Simulation summary

crystal & space group & system & method & remark & result \\
\hline
beta-trisilicon tetranitride & - & substitutional As on the N site, charge -1, spin 1/2, on the N site with 3 Si at a mean 1.74 Å, about C1 symmetry, nucleus: Si with 4 N at 1.71 to 1.74 Å, 3.2 Å from the atom with the most spin & r²SCAN on HSE06 geometries & this charge is never the stable one; the isotropic part lacks core polarization & ²⁹Si isotropic hyperfine coupling constant -125 MHz; b(²⁹Si) (A∥ = a + 2b) -6.99 MHz \\
SiBr on Si-terminated HfSi(210) (b < c < a setting) & - & - & rev-vdW-DF2 & some starts fell apart, so it may be short-lived & net Bader charge of the adsorbate -0.50 e; ΔΦ upon adsorption (1 adsorbate per 1.07 nm²) 0.22 eV; ω_max of the adsorbate (harmonic) 269 cm-1 \\
clean TiO2 anatase (101) & - & ordered monolayer of the thiol C11H22S (R-SH → RS* + H*, R = undec-10-enyl, H* on a surface anion), packing density 5.17 molecules/nm², 2 per supercell & r²SCAN+rVV10 on rev-vdW-DF2 geometries & not checked against measurements; protons moved, so the layer isn't quite the equation's product & monolayer formation energy per molecule from the uncoated substrate and the vapor (negative values favorable) -1.65 eV \\
*CH2CH → *CH2C + *H on Al3Ti(110) (Al-terminated) & - & - & r²SCAN+rVV10//rev-vdW-DF2 & not checked against measurements & reaction energy relative to isolated adsorbed species, without coadsorbate interactions 0.07 eV \\
(Zn, Nb)-codoped w-GaN with Zn on 4.17% and Nb on 2.08% of cation sites & - & zero stress, single Ga45Zn2NbN48 SQS, homogeneous polarization switching via the nonpolar h-BN-like phase & r²SCAN+rVV10 & this method missed its lab check; real films switch at far lower fields & theoretical intrinsic coercivity from the steepest slope of the polarization-reversal path, forward 36.7 MV/cm; intrinsic coercive field from max. dE/dP along the path, backward switching 36.6 MV/cm \\
electron-attachment-induced cleavage of vapor-phase PbCl2 into neutral PbCl and the atomic chlorine anion & - & - & B2GP-PLYP-D3(BJ)//ωB97X-D3(BJ) & not checked against measurements & thermodynamic threshold (T = 0 K) -0.13 eV \\
WSi2/ZrO2/WSi2 capacitor (polar Pca2_1 (001) film, (110) electrodes, short-circuited) & - & 8 cation planes thick, tetragonal WSi2 strained to fit the film, abrupt single-domain model, polarization counted from cubic fluorite & PBEsol with a finer k-mesh on r²SCAN+rVV10 geometries & the same calculation in HSE06 missed its lab check; the electrode is strained by up to 7.2% & n-type Schottky barrier with polarisation pointing away from the interface 1.15 eV; electron Schottky barrier height with polarization pointing toward the interface 1.72 eV; hole injection barrier at the electrode from which the polarization points away 2.71 eV; p-type SBH (polarization into the interface) 2.14 eV \\
uncovered (110) face of tungsten & - & C atom (in CO; bonded to O, and to 4 W of the surface) of the adsorbed product of the step CoCp(CO)2 → Co(C5H5)(CO)* + CO*, at a coverage of 0.88/nm² & r²SCAN ΔSCF on r²SCAN+rVV10 geometries & not checked against measurements; the product may have lower forms & XPS chemical shift of C 1s from C bonded to O and Co in gas-phase cyclopentadienylcobalt dicarbonyl, with the work function of the surface before adsorption added -3.15 eV; initial-state part of the C 1s shift (relative to C bonded to O and Co in gaseous CoCp(CO)2, after adding the adsorbate-free surface's work function) 0.30 eV; final-state (screening) part of the C 1s shift (relative to C bonded to O and Co in gaseous CoCp(CO)2, after adding the adsorbate-free surface's work function) -3.45 eV \\
rutile-type TiO2 & - & (100) film clamped to the lattice of RuO2, space group Pnn2, the ideal rutile cell's axes & LDA & not checked against measurements; undoped rutile TiO2 comes out much too soft & average polar displacement of Ti along a 0.000 Å; site-averaged Ti polar displacement δb 0.000 Å; average polar displacement of Ti along c 0.150 Å \\
Si3Ge (P-4m2) with Bi on 6.25% of the Ge sites (7.5×10²⁰ cm⁻³) & - & ordered alloy, periodic array of neutral dopants, at the undoped r2SCAN lattice, no spin-orbit coupling & HSE06 on r²SCAN geometries & not checked against measurements & number of delocalised electrons contributed per dopant 1; computed band gap of the pristine host 0.908 eV \\
gas-phase dissociative ionization e⁻ + TeHPh → TeH + Ph⁺ + 2 e⁻ & - & - & CCSD(T)//ωB97X-D3(BJ) & not checked against measurements & thermodynamic threshold (T = 0 K) 10.92 eV \\
Cl-covered AlN(10-10) at a coverage of 2.2 Cl atoms/nm², starting from the clean surface & - & periodic surface cell, 0.93 nm² in area & r²SCAN+rVV10 & - & broken backbonds per supercell 0.0 \\
amorphous phase of In-Ga-Zn-O with 2:1:2 cation stoichiometry & - & O atom (bonded to 2 In, 1 Ga and 1 Zn; 3.58 Å from the defect) at interstitial H (charge -1; as H on metal; nearest metals Ga at 1.7 Å, In at 1.9 Å, In at 3.0 Å, Ga at 3.0 Å and In at 3.2 Å) & r2SCAN & such values missed their lab check; a learned potential made the glass; usually not the lowest form at this charge & NQCC C_Q for ¹⁷O -2.00 MHz; ηQ 0.24 \\
antipolar o-Hf0.25Zr0.75O2 (Pbca) with uncompensated V_O on 3.12% of O sites & - & σ = 0, single SQS configuration, Zr24Hf8O62 & r2SCAN & not checked against measurements & shortest pseudocubic lattice parameter 5.038 Å; intermediate axis length of the pseudocubic unit cell 5.071 Å; longest pseudocubic lattice constant 5.259 Å \\
cyclo[C(CH2CH3)CH2CH2CHCHCH]* on Mo(111) & - & - & detailed balance with unit sticking on RPBE//rev-vdW-DF2 & the same calculation in rev-vdW-DF2 missed its lab check on binding energies & log10 of the rate constant for desorption in s⁻¹ at 200 °C 10.4; log10 of the rate constant for desorption in s⁻¹ at 300 °C 11.9; log10 of the rate constant for desorption in s⁻¹ at 400 °C 12.8 \\
Pt(111)/w-Al0.67Sc0.33N(0001)/Pt(111) capacitor in short circuit & - & 8 cation planes thick, ordered alloy with zigzag chains of the rarer cation, fcc Pt strained to fit the film, abrupt single-domain model, with 2/3 N added for each outermost cation at its top interface, polarized away from the top interface & spin-polarized r²SCAN+rVV10 on geometries relaxed without spin & the same calculation in HSE06 missed its lab check; an electrode reconstructed & n-type Schottky barrier with polarisation pointing away from the interface 2.33 eV; electron Schottky barrier height with polarization pointing toward the interface 2.13 eV; hole injection barrier at the electrode from which the polarization points away 0.94 eV; p-type SBH (polarization into the interface) 1.14 eV \\
Pd3Pb2As & Cmc21 & r2SCAN-relaxed structure, c < b < a & r²SCAN + SOC & - & (ρ₀λ)_a, constant mean free path 29.5 ×10⁻¹⁶ Ω m²; ρλ along the b axis at constant λ 23.6 ×10⁻¹⁶ Ω m²; resistivity–mean free path product for transport along c, constant-λ approximation 24.1 ×10⁻¹⁶ Ω m²; resistivity times electron mean free path (same λ for all states, from the directional mean of the conductivity) 25.5 ×10⁻¹⁶ Ω m² \\
zinc-blende ZnS(110), with one H2S for each top Zn, a third of them split into SH and H & - & reaction S-H* + HfCl4 → S-HfCl3* + HCl (first ligand exchange), 1.22 nm² cell & ωB97M-V//r²SCAN+rVV10 & r2SCAN+rVV10 missed its lab check on barriers & Ea (relative to the adsorbed state) 0.72 eV; ΔE‡ measured from the infinitely separated reactants -0.45 eV; ΔE‡_rev (adsorbed products) 0.05 eV; overall kinetic barrier for reaction and desorption (largest cumulative climb between any state and a later one) 0.95 eV \\
CuAu-ordered GaAlAs2 & P-4m2 & substitutional Cu on the Al site, ordered alloy & r2SCAN & the spin is unsure & number of unpaired electrons (q = 0) 2; number of unpaired electrons (q = -1) 1; number of unpaired electrons (q = -2) 0.0; on-site magnetic moment of Cu in the 0 charge state, integrated over the PAW sphere 0.32 Bohr magnetons \\
amorphous phase of In-Ga-Zn-O with 4:2:3 cation stoichiometry & - & Zn atom (bonded to 5 O at 1.99 to 2.37 Å), defect-free quenched configuration #2 & HSE06 on r²SCAN geometries & such values missed their lab check; a learned potential made the glass & ⁶⁷Zn quadrupole coupling C_Q (eQV_zz/h) -13.4 MHz \\
uncovered (0001) face of ruthenium & - & Cl atom (bonded to Si, and to Ru of the surface; one of 3 alike) of intact adsorbed SiCl4, at a coverage of 0.99/nm² & RPBE ΔSCF on r²SCAN+rVV10 geometries & its lab check passed, but had no case like this; at best metastable, as a reacted form is lower & Cl 2p3/2 XPS peak position on a Fermi-referenced binding-energy scale calibrated with one measured line 200.58 eV \\
prereaction complex for gas-phase formation of BBr2NHNH2 and HBr from BBr3 and N2H4 by protonolysis & - & singlet state & ωB97X-D3(BJ) & - & scissile B–Br bond distance 1.99 Å; B–Br Mayer BO (bond cleaved in the reaction) 1.16; scissile H–N bond distance 1.02 Å; H–N Mayer BO (bond cleaved in the reaction) 0.97; B-N internuclear distance for the bond formed in going from reactants to products 1.60 Å; Mayer bond order (MBO) of the B–N bond created during the reaction 0.94 \\
quartz (silicon(IV) oxide) & P3221 & complex of substitutional Al on the Si site and an interstitial H atom, in the q = 0 charge state & r2SCAN & - & Bader effective charge of an individual O atom at a distance of 0.9 Å from the defect center -1.54 e; Bader effective charge of an individual O atom at a distance of 1.8 Å from the defect center -1.61 e; Bader effective charge of an individual O atom at a distance of 2.4 Å from the defect center -1.62 e; Bader effective charge of an individual Si atom at a distance of 2.5 Å from the defect center 3.23 e; Bader effective charge of an individual O atom at a distance of 2.6 Å from the defect center -1.61 e; Bader effective charge of an individual O atom at a distance of 3.0 Å from the defect center -1.62 e \\
CH3NC(CH3)NC(ads) → CH2NC(CH3)NC(ads) + H(ads) on the Ir(111) surface & - & - & rev-vdW-DF2 & not checked against measurements & reaction energy relative to isolated adsorbed species, without coadsorbate interactions -0.40 eV \\
uncovered (111) face of platinum & - & C atom (in C2H6N; bonded to 3 H and N; one of 2 alike) of the adsorbed product of the step SiMe3(NMe2) → SiMe3* + NMe2*, at a coverage of 0.94/nm² & PBEsol ΔSCF on r²SCAN+rVV10 geometries & its lab check passed, but had no case like this; the program warned about the relaxation's electronic state; the product may have lower forms & C 1s XPS peak position on a Fermi-referenced binding-energy scale calibrated with one measured line 284.75 eV \\
O–Sn pair (neutral atoms, isolated) & - & lowest state found, E(AB) − E(A) − E(B) & scalar-relativistic ωB97M-V & not checked against measurements & interatomic potential energy U(r) at r = 0.2 Å 7494.7 eV; interatomic potential energy U(r) at r = 0.25 Å 4628.1 eV; interatomic potential energy U(r) at r = 0.3 Å 3033.1 eV; interatomic potential energy U(r) at r = 0.35 Å 2100.9 eV; interatomic potential energy U(r) at r = 0.4 Å 1515.5 eV; interatomic potential energy U(r) at r = 0.45 Å 1111.5 eV \\
Cr–Kr pair (neutral atoms, isolated) & - & lowest-energy electronic solution found & scalar-relativistic r²SCAN & - & HOMO level at 1.2 Å separation -4.71 eV; HOMO level at 1.3 Å separation -4.36 eV; HOMO level at 1.4 Å separation -3.99 eV; HOMO level at 1.5 Å separation -3.69 eV; HOMO level at 1.6 Å separation -3.49 eV; HOMO level at 1.8 Å separation -2.84 eV \\
a-InGaZnO4 obtained at a quenching rate of 270 K ps⁻¹ & - & Ga atom (bonded to 4 O; 3.87 Å from the defect) at an O vacancy holding two H (charge +2; as one H on metal and a hydroxyl; the missing O was bonded to 1 In, 1 Ga and 2 Zn; nearest metals Ga at 1.8 Å, In at 2.1 Å, Zn at 2.4 Å, Zn at 2.5 Å and In at 3.5 Å) & r2SCAN & not checked against measurements; a learned potential made the glass; without the cell's charged background, about 0.2 eV higher per unit of positive charge; with the core hole its sign may differ & Ga 1s binding energy shift in the initial-state approximation, relative to the Ga mean in the pristine film 0.07 eV; defect-induced initial-state shift in the Ga 1s binding energy of the same atom 0.04 eV \\
intermediate in the aqueous oxidation of the Si-H bond of Si(OSiH3)3-H (a cluster model of silicon's native oxide) by peracetic acid with HF & - & 3 further explicit waters, etchant at 1 mol/L, its parts already together, multistep oxidation; at this point: adduct & B3LYP-D4/C-PCM & - & distance between the central Si and the leaving H 1.484 Å \\
bare Si(001) slab with the (2×1) reconstruction & - & band of the bend of SiH bonded to three Si (2 modes per cell) at the reacting site after the step SnH4(g) → SnH3* + H* (at the two atoms of one dimer (bare Si and bare Si)), computational cell 2.4 nm² in area & rev-vdW-DF2 & not checked against measurements; the product may have lower forms & IIR per cell (E ⊥ surface) 2.0 km/mol \\
*Al(C2H5)3F → *Al(C2H5)3 + *F on RuAl(100) (Al-terminated) & - & - & harmonic transition-state theory on rev-vdW-DF2 & this method missed its lab check on barriers; only an estimate, as no saddle converged & base-10 logarithm of the forward reaction rate constant in s⁻¹ at 200 °C 5.3; base-10 logarithm of the forward reaction rate constant in s⁻¹ at 300 °C 6.2; base-10 logarithm of the forward reaction rate constant in s⁻¹ at 400 °C 6.8; common logarithm of the rate constant of the back reaction in s⁻¹ per site, at 300 °C and unit coverages 8.0 \\
the reaction Ta((CH3)3CN)* → Ta* + (CH3)3CN* on Al-terminated Al3Ta(110) & - & - & harmonic transition-state theory on rev-vdW-DF2 & this method missed its lab check on barriers; the saddle has no imaginary mode on a rigid slab; a much lower path may exist; an earlier saddle may be higher & base-10 logarithm of the forward reaction rate constant in s⁻¹ at 200 °C -5.5; base-10 logarithm of the forward reaction rate constant in s⁻¹ at 300 °C -2.6; base-10 logarithm of the forward reaction rate constant in s⁻¹ at 400 °C -0.6; common logarithm of the rate constant of the back reaction in s⁻¹ per site, at 300 °C and unit coverages 4.1 \\